Computed values

Mg2AgAl (I4/mmm, #139) by r2SCAN -> formation energy -0.05 eV per atom
Na2CaO2 (P-3m1, #164) by HSE06+D3 -> formation energy -2.05 eV per atom
Lu2NiZn (Fm-3m) by r2SCAN -> formation energy -0.38 eV per atom
SrRe2O8 (P21/c) by r2SCAN -> formation energy -2.19 eV per atom
Sn3O4 (P21/c) by r2SCAN+rVV10 -> formation energy -1.65 eV per atom
LaCd2SbO6 (Cm, #8) by HSE06 -> formation energy -1.85 eV per atom
BaRh2Sb2 (I4/mmm, #139) by r2SCAN+rVV10 -> formation energy -0.77 eV per atom
TlSbF6 (R-3, #148) by r2SCAN+rVV10 -> formation energy -2.50 eV per atom
MgAgZn (Imma, #74) by PBEsol -> formation energy -0.20 eV per atom
LiCuGa2Te4 (I-4, #82) by HSE06 -> formation energy -0.58 eV per atom
KGeAs (P3m1, #156) by r2SCAN+rVV10 -> formation energy -0.39 eV per atom
SrGd2Al2O7 (I4/mmm, #139) by r2SCAN -> formation energy -3.51 eV per atom